{"compound": "zinc-blende SiGe", "space_group": "F-43m", "system": "vacancy of Ge, an ordered alloy, net spin 1 μB at charge -1 and 2 μB at charge -2", "method": "HISS", "remark": "the same atoms are lower as another defect; the spin is unsure; a lower electronic state was found; such values missed their lab check", "full width at half maximum of the emission band at 0 K for hole capture at charge -2 [eV]": 0.11}
{"compound": "GaN", "system": "W at an interstitial site, overall spin moment 1 μB when the defect charge is +5, 0 μB when it is +4", "method": "HSE", "remark": "an unsure charge correction; such values missed their lab check", "photoluminescence linewidth at 0 K for recombination of a conduction-band electron with the defect in charge state +5 [eV]": 0.42}